Simulation summary

With one-shot HSE06 on r²SCAN+rVV10 orbitals and geometries, we obtain for a freestanding (001)-oriented antipolar Pbca Hf₀.₅Zr₀.₅O₂ thin film with a thickness of 6 cation layers (indexed with a = 10.0 Å, b = 5.2 Å, c = 5.1 Å, alternating Hf/Zr planes, +1.5% in-plane biaxial strain, unpassivated) (remark: not checked against measurements) a surface energy σ (mean of both faces, relative to the equally strained crystal) of 1.63 J m-2, an E_rel (ref. bulk m-phase, P21/c, at zero strain) of 539.1 meV per cation and an energy of the bulk counterpart under the same strain above the strain-free bulk P21/c phase of 80.2 meV per cation.

With one-shot HSE06 on r²SCAN+rVV10 orbitals and geometries, we obtain for a free-standing (100) film of 8 cation layers cut from tetragonal (P42/nmc) HfO2 (indexed on a 3.6 × 3.6 × 5.2 Å cell, with 3 × (O replaced by NH) on each face per 37 Å² cell) (remark: not checked against measurements; it may have no barrier to the lower form; only metastable) a surface energy σ (mean of both faces, relative to the crystal and free NH3 and H2O at 0 K) of 2.62 J m-2 and an energy measured from bulk monoclinic (P21/c) and reservoirs of free NH₃ and H₂O at 0 K of 906.5 meV per cation.

With HSE06 on r²SCAN+rVV10 geometries, we obtain for an unsupported 6-cation-layer ZrO₂ (100) slab cleaved from the monoclinic P21/c phase (H₂O adsorbed on both faces, 2 per 28 Å² on each) (remark: the same calculation in r2SCAN+rVV10 missed its lab check) a surface energy σ (mean of both faces, relative to the crystal and free H2O at 0 K) of -0.02 J m-2 and an integral adsorption energy per H₂O, starting from the uncovered film (negative for exothermic uptake) of -1.423 eV.